DFT results

r2SCAN with semicore states predicts that the 36 Zn atoms in amorphous In-Ga-Zn-O (In:Ga:Zn = 2:1:3) (pristine, quenched model 7) (remark: such values missed their lab check; a learned potential made the glass) has a mean size of the quadrupole coupling C_Q of ⁶⁷Zn (over all) of 22.9 MHz, a mean size of the quadrupole coupling C_Q of ⁶⁷Zn (over the 30 bonded to 4 O) of 23.0 MHz and a mean size of the quadrupole coupling C_Q of ⁶⁷Zn (over the 5 bonded to 5 O) of 16.3 MHz.
LAK on r2SCAN geometries gives the 36 Zn atoms in amorphous oxide of Ga and Zn in the atomic ratio 1:1 (pristine, quenched model 6) (remark: such values missed their lab check; a learned potential made the glass) a mean size of the quadrupole coupling C_Q of ⁶⁷Zn (over all) of 21.2 MHz, a mean size of the quadrupole coupling C_Q of ⁶⁷Zn (over the 32 bonded to 4 O) of 20.8 MHz and a mean size of the quadrupole coupling C_Q of ⁶⁷Zn (over the 3 bonded to 5 O) of 16.8 MHz.
r2SCAN meta-GGA gives the amorphous oxide of In and Zn in the atomic ratio 5:1 (non-defective) (remark: such values missed their lab check; a learned potential made the glass) a mean size of the quadrupole coupling C_Q of ⁶⁷Zn (highest of 7 quenched samples) of 23.3 MHz and a scatter (1σ) of the mean size of the quadrupole coupling C_Q of ⁶⁷Zn (over 7 quenched samples) of 1.8 MHz.
r2SCAN with semicore states gives the 36 Zn atoms in amorphous In-Ga-Zn-O (In:Ga:Zn = 1:1:2) (pristine, quenched model 7) (remark: such values missed their lab check; a learned potential made the glass) a mean size of the quadrupole coupling C_Q of ⁶⁷Zn (over all) of 25.7 MHz and a mean size of the quadrupole coupling C_Q of ⁶⁷Zn (over the 33 bonded to 4 O) of 25.3 MHz.
r2SCAN with semicore states predicts that the 36 Zn atoms in amorphous oxide of In and Zn in the atomic ratio 1:1 (pristine, quenched model 7) (remark: such values missed their lab check; a learned potential made the glass) has a mean size of the quadrupole coupling C_Q of ⁶⁷Zn (over all) of 21.4 MHz and a mean size of the quadrupole coupling C_Q of ⁶⁷Zn (over the 35 bonded to 4 O) of 21.1 MHz.
r2SCAN with semicore states gives the 36 Zn atoms in amorphous In-Ga-Zn-O (In:Ga:Zn = 5:1:6) (pristine, quenched model 5) (remark: such values missed their lab check; a learned potential made the glass) a mean size of the quadrupole coupling C_Q of ⁶⁷Zn (over all) of 22.6 MHz, a mean size of the quadrupole coupling C_Q of ⁶⁷Zn (over the 3 bonded to 3 O) of 54.9 MHz, a mean size of the quadrupole coupling C_Q of ⁶⁷Zn (over the 22 bonded to 4 O) of 20.9 MHz and a mean size of the quadrupole coupling C_Q of ⁶⁷Zn (over the 11 bonded to 5 O) of 17.3 MHz.